Computed values

r²SCAN ΔSCF gives an O atom (neighbours Ga at 1.78 Å (which has 4 O), In at 2.14 Å (4 O), In at 2.16 Å (6 O); 2.72 Å from the defect) at an O vacancy holding one H (charge -1; as H on metal; the missing O was bonded to 3 Ga; nearest metals Ga at 1.6 Å, In at 2.2 Å, Ga at 2.3 Å, Ga at 2.9 Å and Ga at 3.4 Å) in amorphous In-Ga oxide (In:Ga = 1:2) (remark: not checked against measurements; a learned potential made the glass; metals trap two of the electrons, and in HSE06 such forms are almost never as stable as charge +1; without the cell's charged background, about 0.2 eV higher per unit of positive charge) an O 1s XPS binding energy shift vs. the mean over O atoms in the defect-free film of -0.93 eV. HSE06 predicts that a pair made of a B substitutional on Mg and a Sc substitutional on Mg (B<sub>Mg</sub>–Sc<sub>Mg</sub>) in B1 magnesium monoxide (charge +1, spin 1/2, about Cs symmetry, nucleus: B with 3 O at 1.53 to 1.54 Å and 3 Mg at 2.53 Å, part of the defect and with the most spin) (remark: in a test radical the isotropic part was over 25% off the all-electron value) has an isotropic hyperfine parameter a for ¹¹B of 641 MHz and a dipolar hyperfine coupling T of ¹¹B (A∥ = a<sub>iso</sub> + 2T) of 37.9 MHz.